Computed values

DD-PBE0 on HSE06 geometries run on orthorhombic HfO2 in Pca2_1, No. 29, hydrogen–scandium complex (H(i)–Sc(Hf)), charge -1, spin 1/2, about C1 symmetry, nucleus: H with 1 O at 1.03 Å, 2 Hf at 2.32 to 2.57 Å and 1 Sc at 2.39 Å, part of the defect and with the most spin (remark: this charge is never the stable one; the electron may be partly the host's own) finished: A_iso(¹H) = 19.7 MHz, electron–nuclear dipolar coupling A_dip of ¹H (A∥ = A_iso + 2A_dip) = 21.0 MHz, site spin magnetisation (Voronoi-cell integration) = 0.256 electrons